Task: estimate the PET-OMAD-S (machine-learned potential) result for SrZn2Al5 [No. 71].
Answer: E_f -0.14 eV/atom